r2SCAN+rVV10 run on Si:HfO2 in the antipolar Pbca phase, 6.25 cation% Si, Hf30Si2O64 SQS supercell, one configuration, matched to the polar phase's (111) plane at +2% biaxial strain, own lowest-energy orientation finished: effective coordination number of Si = 4.3, mean interatomic distance from Si to its bonded neighbors = 1.727 Å, effective coordination number of Hf = 6.7, mean interatomic distance from Hf to its bonded neighbors = 2.144 Å, effective coordination number of O = 3.1, mean interatomic distance from O to its bonded neighbors = 2.092 Å